Calculated properties

| Formula | Space group | System | Theory | Remark | Result |
|---|---|---|---|---|---|
| amorphous indium-zinc oxide (1:2 In:Zn) | - | O atom (bonded to 4 Zn; 3.85 Å from the defect) at two interstitial H from a split H2 (charge 0; as one H on metal and a hydroxyl; the metals nearest to either H are Zn at 1.6 Å, Zn at 2.4 Å, Zn at 2.4 Å, Zn at 2.5 Å and In at 2.6 Å) | LAK on r²SCAN geometries | such values missed their lab check; a learned potential made the glass | ¹⁷O quadrupole coupling constant (C_Q) -2.48 MHz |
| θ-Al$_{2}$O$_{3}$ | #12 | (V$_{\mathrm{O}}$–V$_{\mathrm{O}}$) defect complex, charge -1, spin 1/2, on the O site with 3 Al at a mean 1.83 Å and the O site with 3 Al at a mean 1.79 Å, about C1 symmetry, nucleus: O with 4 Al at 1.84 to 2.00 Å, 4.42 Å from the atom with the most spin | PBEsol on HSE06 geometries | - | a$_{iso}$(¹⁷O) -44.9 MHz; anisotropic ¹⁷O hyperfine coupling constant b (A∥ = a + 2b) -2.62 MHz; electric quadrupole interaction constant eQV_zz/h of O-17 -0.56 MHz; Voronoi spin population of the atom 0.025 electrons |